| compound | symmetry | case | theory | result |
|---|---|---|---|---|
| cadmium tin arsenide CdSnAs2 | R-3m, No. 166 | As_Sn[0] center, 28-atom cell | TPSS | DOS within ~0.4 eV of EF 0.516 states/eV per atom |
| awaruite (Ni3Fe) | - | (111) surface plane, 6.0 Å film | DFT-PBEsol | DOS within ~0.2 eV of EF 0.998 states/eV per atom; maximum site-projected spin moment 2.911 Bohr magnetons |
| LaRu4P12 | Im-3 | - | vdW-DF-C09 | DOS within ~0.4 eV of EF 0.229 states/eV per atom |
| intermetallic Cu3Zr2Zn | P-3m1, No. 164 | - | SevenNet-0 (machine-learned potential) | heat of formation -0.14 eV atom⁻¹ |
| platinum sulfide PtS2 | P-3m1, No. 164 | two-dimensional structure, 1 layer | DFT (LDA) | calculated direct band gap 1.843 eV |
| zirconium hafnium niobium nitride ZrHf2Nb2N5 | Imm2, No. 44 | - | DFT-PBE | DOS within ~0.4 eV of EF 0.389 states/eV per atom |
| Ge2CO2 | I-4m2 | sheet, 2 layers | PBE+D3(BJ) | avg. NN distance rNN 1.855 Å; separation of the outermost nuclei along the surface normal 10.50 Å; average interlayer spacing 6.274 Å |
| Ga2NP | P3m1, No. 156 | V_P[0] center (site 1 of 2), 32-atom cell | DFT (r2SCAN) | calculated energy gap between occupied and unoccupied states 0.000 eV |